tin mercury selenide (SnHgSe₂) [R-3m, #166]; PBEsol; atomic volume 24.3 A^3/atom